DFT results

Within MS1, MnNi<sub>3</sub>Te<sub>3</sub>Se (#160) (remark: doubtful: it includes the strain energy of another functional's geometry) is found to have an energy of mixing from MnNi3Se4 and MnNi3Te4 in the P-43m structure of 34.78 meV/atom.